{"compound": "beta-Si3N4", "space_group": "P6_3/m, #176", "system": "C_N center (site 2 of 2), substituted fraction x = 1/16", "method": "DFT-PBE", "substitution energy E_sub [eV]": 3.4}
{"compound": "InGa5N6", "space_group": "R3, #146", "system": "S_N center (site 2 of 4), substituted fraction x = 1/12", "method": "PBE+D3(BJ)", "remark": "doubtful: it includes the strain energy of another functional's geometry", "substitution energy E_sub [eV]": 0.8}
{"compound": "Li2Mg3As2S", "space_group": "P4/mmm, #123", "system": "Br_S center, substituted fraction x = 1/4", "method": "PET-MAD-S 1.6 (machine-learned potential)", "substitution energy E_sub [eV]": 0.7}
{"compound": "A15 Nb3Pt", "system": "Ti_Nb center, substituted fraction x = 1/24", "method": "DFT-PBEsol", "substitution energy E_sub [eV]": -0.5}
{"compound": "IrPtSi2", "space_group": "P2_1/m, #11", "system": "Sb_Si center (6-fold site), substituted fraction x = 1/16", "method": "PW91", "remark": "doubtful: it includes the strain energy of another functional's geometry", "substitution energy E_sub [eV]": 1.9}
{"compound": "GeSi2N4", "space_group": "P2_1/m, #11", "system": "Ce_Si center (site 1 of 2), substituted fraction x = 1/8", "method": "LAK", "remark": "doubtful: it includes the strain energy of another functional's geometry", "substitution energy E_sub [eV]": 2.8}
{"compound": "CaNi4PbSi2", "space_group": "P-6m2, #187", "system": "Pt_Ni center (7-fold site), substituted fraction x = 1/16", "method": "LAK", "remark": "doubtful: it includes the strain energy of another functional's geometry", "substitution energy E_sub [eV]": -0.9}
{"compound": "β-NaS", "system": "P_S center, substituted fraction x = 1/16", "method": "DFT-r2SCAN", "remark": "doubtful: it includes the strain energy of another functional's geometry", "substitution energy E_sub [eV]": 1.9}
{"compound": "Ga3AlAs4", "space_group": "P-4m2, #115", "system": "Ge_Ga center (site 1 of 2), 1-in-12 doping, with +1% equibiaxial strain parallel to (001)", "method": "PET-OMat-S (machine-learned potential)", "substitution energy E_sub [eV]": 1.0}
{"compound": "In2Al2P3As", "space_group": "Pmm2, #25", "system": "Cd_Al center (next to 4 P), substituted fraction x = 1/8", "method": "AM05", "remark": "doubtful: it includes the strain energy of another functional's geometry", "substitution energy E_sub [eV]": 1.5}
{"compound": "WSe2", "system": "As_Se center in a sheet, substituted fraction x = 1/24", "method": "DFT-PBE", "remark": "doubtful: it includes the strain energy of another functional's geometry", "substitution energy E_sub [eV]": 1.6}
{"compound": "TaMoSe4", "space_group": "P-6m2, #187", "system": "Nb_Ta center, substituted fraction x = 1/4", "method": "MACE-MPA-0 (machine-learned potential)", "remark": "doubtful: it includes the strain energy of another functional's geometry", "substitution energy E_sub [eV]": -0.2}
{"compound": "Be4ReGa", "space_group": "F-43m, #216", "system": "Cd_Ga center, substituted fraction x = 1/4", "method": "DFT-PBE", "remark": "doubtful: it includes the strain energy of another functional's geometry", "substitution energy E_sub [eV]": 1.3}
{"compound": "AlSb", "space_group": "P3m1, #156", "system": "Si_Al center, substituted fraction x = 1/18", "method": "DFT (LDA)", "remark": "doubtful: it includes the strain energy of another functional's geometry", "substitution energy E_sub [eV]": 1.4}
{"compound": "Pt5NiGe3Si", "space_group": "Amm2, #38", "system": "Sb_Ge center (7-fold site), substituted fraction x = 1/9", "method": "PET-MAD-S 1.6 (machine-learned potential)", "substitution energy E_sub [eV]": 0.6}
{"compound": "HfZrO4", "space_group": "P-4m2, #115", "system": "F_O center (next to 2 Hf), substituted fraction x = 1/16", "method": "SevenNet-0 (machine-learned potential)", "substitution energy E_sub [eV]": 0.7}
{"compound": "Li3PS4", "space_group": "Fmm2, #42", "system": "Ge_P center, -0.75% biaxial strain in the (110) plane (indexed on the ordered cell), 1 in 4", "method": "PBE+D3(BJ)", "remark": "doubtful: it includes the strain energy of another functional's geometry", "substitution energy E_sub [eV]": 1.3}
{"compound": "GaAlNP", "space_group": "Pm, #6", "system": "O_N center (next to 3 Al and 1 Ga), substituted fraction x = 1/8", "method": "MACE-MPA-0 (machine-learned potential)", "substitution energy E_sub [eV]": -2.7}
{"compound": "Ta2NbC3", "space_group": "C2/m, #12", "system": "W_Nb center, substituted fraction x = 1/5", "method": "PET-MAD-S 1.6 (machine-learned potential)", "substitution energy E_sub [eV]": 1.8}
{"compound": "W3S5Se", "space_group": "Cm, #8", "system": "Mo_W center (next to 5 S and 1 Se), substituted fraction x = 1/9", "method": "PET-MAD-S 1.6+D3(BJ) (machine-learned potential)", "substitution energy E_sub [eV]": -0.2}
{"compound": "Be4PdZn", "space_group": "F-43m, #216", "system": "Ni_Zn center, substituted fraction x = 1/4", "method": "DFT (LDA)", "substitution energy E_sub [eV]": -0.6}
{"compound": "D022 VAl3", "system": "In_Al center (site 1 of 2), substituted fraction x = 1/27", "method": "DFT-PBE", "substitution energy E_sub [eV]": 1.2}
{"compound": "GaAlN2", "space_group": "P3m1, #156", "system": "Sn_Ga center (site 2 of 2), substituted fraction x = 1/8", "method": "LAK", "remark": "doubtful: it includes the strain energy of another functional's geometry", "substitution energy E_sub [eV]": 4.2}
{"compound": "Zr2TiN3", "space_group": "P-3m1, #164", "system": "Ta_Zr center, substituted fraction x = 1/8", "method": "r2SCAN+D3(BJ)+SOC", "remark": "doubtful: it includes the strain energy of another functional's geometry", "substitution energy E_sub [eV]": 1.7}
{"compound": "Si2CGe", "space_group": "Pmm2", "system": "Li substituting for Si (next to 2 Ge and 2 Si), 1 in 16", "method": "PET-OMat-S (machine-learned potential)", "substitution energy E_sub [eV]": -1.2}
{"compound": "Al4PAs2Sb", "space_group": "Pm, #6", "system": "Te_Sb center, substituted fraction x = 1/4", "method": "PET-OMat-S+D3(BJ) (machine-learned potential)", "substitution energy E_sub [eV]": -0.3}
{"compound": "corderoite (Hg3S2Cl2)", "space_group": "I2_13, #199", "system": "As_S center, substituted fraction x = 1/8", "method": "PET-OMat-S (machine-learned potential)", "substitution energy E_sub [eV]": 0.9}
{"compound": "MoTe4Br", "space_group": "P-1, #2", "system": "Sb_Te center (site 1 of 4), substituted fraction x = 1/16", "method": "DFT (LDA)", "remark": "doubtful: it includes the strain energy of another functional's geometry", "substitution energy E_sub [eV]": 0.8}
{"compound": "BeZnO2", "space_group": "I-42d, #122", "system": "Al_Zn center, substituted fraction x = 1/8", "method": "DFT-PBEsol", "substitution energy E_sub [eV]": -1.3}
{"compound": "ZnSiN2", "space_group": "R3m", "system": "Ga substituting for Zn, 1 in 7", "method": "PBE+D3(BJ)", "substitution energy E_sub [eV]": 0.1}
{"compound": "AlGa3N4", "space_group": "P3m1, #156", "system": "O_N center (site 4 of 4), substituted fraction x = 1/16", "method": "DFT-r2SCAN", "substitution energy E_sub [eV]": -0.4}
{"compound": "Fe3Co2Ni", "space_group": "P4/mmm", "system": "Pd substituting for Ni, 1 in 4", "method": "revTPSS", "remark": "doubtful: it includes the strain energy of another functional's geometry", "substitution energy E_sub [eV]": 0.4}